Calculated properties

[LDA (VWN)] PtNi2Si4 (R-3m), at 9 GPa: DOS within ~0.2 eV of EF = 0.258 states/eV per atom